First-principles data

B3PAsSb in Cm by PET-OMat-S (machine-learned potential) => bulk modulus 122 GPa
Co2ZnGe2 in P-3m1 by HSE06 => bulk modulus 162 GPa